Computed values

According to DFT-r2SCAN, Heusler Ru2TaGa in Fm-3m has a volume of 15 Å³ per atom.
At the DFT-PBE level, CaRhIn in Pnma, No. 62 shows a volume of 22 Å³ per atom.
According to DFT-PBE, Rh2CoSn in I4/mmm, No. 139 has a volume of 15 Å³ per atom.
At the DFT-r2SCAN level, Ti3Tc in Fm-3m, No. 225 shows a volume of 16 Å³ per atom.
At the r2SCAN+D4 level, P4S10 in R3 shows a volume of 30 Å³ per atom.
At the DFT-r2SCAN level, Ba3Pb2Pa2O12 in P4/mmm, No. 123 shows a volume of 17 Å³ per atom.
According to DFT-r2SCAN, YCuTe2 in P3m1 has a volume of 28 Å³ per atom.
At the r2SCAN+rVV10 level, BaAg4TeSe2 in P4/mmm, No. 123 shows a volume of 24 Å³ per atom.